Simulation summary

Crystal, Symmetry, Theory, Atomic volume [Å3/atom]
Sr6As3P, P21/c, r²SCAN+rVV10, 34.2
GaCo6V, "P4/mmm, No. 123", r2SCAN, 11.3
Ir5Ti4Mg, "P4/mmm, No. 123", r2SCAN, 14.9
Au3Lu3Sb4, "I-43d, No. 220", r2SCAN, 23.5
InNaRb2Cl6, "Fm-3m, No. 225", r²SCAN+rVV10, 27.6
Sn2PtNiMg2Li2, "P-4m2, No. 115", r2SCAN, 16.0
ZrHf2Sb, "Cmcm, No. 63", r2SCAN, 22.5
SrK2F6, "P-1, No. 2", r2SCAN, 16.3
V2Ta2RaO11, "R-3m, No. 166", r2SCAN, 16.1
ZrYB4, "Immm, No. 71", r2SCAN, 11.2
Rh3Ce2Si5, "Ibam, No. 72", r2SCAN, 16.9
CoSrI4, "I4_1/amd, No. 141", r²SCAN+U+rVV10, 42.0
BaTlNaCl6, "P312, No. 149", r²SCAN+rVV10, 29.9
YEr2K3Se6, "C2/m, No. 12", r²SCAN+rVV10, 28.1
AuRu2CoLa6, "R3, No. 146", r2SCAN, 29.4
C13H13BrN2O3, "P-1, No. 2", r²SCAN+rVV10, 9.7
Sr2LaPaP4, P2/m, r²SCAN+rVV10, 27.0
InNb6Te3Se5, P-6, r2SCAN, 21.9
GaK3Se3, "P2_1/c, No. 14", r²SCAN+rVV10, 30.3
Co3Fe, "P2/m, No. 10", r2SCAN, 11.2
GaCr3N, "P-4m2, No. 115", r2SCAN, 12.5
Sn2Tl2KBr7, "Imm2, No. 44", r²SCAN+rVV10, 37.5
CdCs6Br8, "Fm-3m, No. 225", r²SCAN+rVV10, 47.5
Ga3FeSc4, "P4/mmm, No. 123", r2SCAN, 18.1
AgPd5Te, "P4/mmm, No. 123", r2SCAN, 17.2
Cr2InTl3Cl9, "P-3m1, No. 164", r²SCAN+U+rVV10, 25.5
Bi2La6Te3S, "C2/m, No. 12", r²SCAN+rVV10, 33.2
Zr2NbZn, P4/mmm, r2SCAN, 19.4
Al6MoNb, "P4/mmm, No. 123", r2SCAN, 15.4
Co2CuGa3, P4/mmm, r2SCAN, 12.2
Nb5Ru10AlB4, P4/m, r2SCAN, 13.0
Pt6IrRh5, "Immm, No. 71", r2SCAN, 14.5